Simulation summary

HSE06 gives Ga3SeS [P2/m] a volume of 20.7 Å³ per atom.
LDA+U predicts that Sr2CuO2Se [P4/mmm] has a calculated band gap of 0.00 eV.
optPBE-vdW predicts that NaCuHgSnSe4 [I-4] has a volume of 28.7 Å³ per atom.
r2SCAN gives ScPtGa [P63/mmc] (on the lattice of TiPtGa) a mean distance to the nearest neighbour of 2.601 Å and a mean distance from the Sc site to its 14 nearest neighbours of 2.859 Å.
MACE-MPA-0 (machine-learned potential) predicts that Ti2CoAl3 [P4/mmm] (on the lattice of Mn2CoAl3) has a lowest optical phonon at the zone centre (negative if imaginary) of 180.4 cm⁻¹.
TM gives Rh2CuSi [Fm-3m] a formation energy of -0.62 eV per atom.
r2SCAN gives AuAl [Pnma] (remark: without LO-TO splitting) a highest zone-center phonon of 333 cm⁻¹.
LDA gives ordered Hf0.5Ti0.5Se2 [P2/m] a volume of 21.4 Å³ per atom.
vdW-DF3-opt1 gives Hf2ZrCN2 [I4mm] a volume of 11.9 Å³ per atom.
r2SCAN+D3(BJ) gives YHSeS [Pm] a hole mass (harmonic mean over directions) of 0.617 m_e, a highest zone-centre vibration of the computed cell of 2635 cm⁻¹ and an energy of mixing from YHSe2 and YHS2 in the Pmn21 structure of 8.909 meV/atom.
r2SCAN+D4 gives ordered Rb0.8K0.2H [R-3m] a volume of 25.6 Å³ per atom.
rev-vdW-DF2 predicts that Li2CdSnBr6 [R3] (under biaxial strain of +0.75% in the (10-10) plane) has a volume of 28.0 Å³ per atom.
r2SCAN gives CuAgZnSiS4 [I-4] a hole mass (harmonic mean over directions) of 0.592 m_e.
r2SCAN predicts that Sn3AuN [Pm-3m] has a volume of 20.6 Å³ per atom.
PBEsol predicts that Tl2MgF4 [I4/mmm] has a hole mass (harmonic mean over directions) of 0.893 m_e, an elastic constant C11 of 88.86 GPa, an elastic constant C12 of 36.01 GPa, an elastic constant C13 of 28.86 GPa and an elastic constant C33 of 54.55 GPa.
MS-B86bl predicts that LiTiRhPb [F-43m] has a volume of 16.1 Å³ per atom.